First-principles data

interstitial O near the interface of amorphous La2O3 on amorphous SiO2, 1.8 Å into the amorphous La2O3 from interface 1, bonded to 4 La at charge +2, bonded to 4 La at charge -2 / TASK (remark: one site in one model; a metastable level in HSE06; includes a wider rearrangement of the stack; the defect moves or rebonds away from this site; not converged with the cell's size; the same calculation in HSE06 missed its lab check) / Fermi level above the amorphous La$_2$O$_3$ VBM at which charge states 0 and -1 have equal formation energy: 1.23 eV / Fermi level above the amorphous La$_2$O$_3$ VBM at which charge states -1 and -2 have equal formation energy: 0.56 eV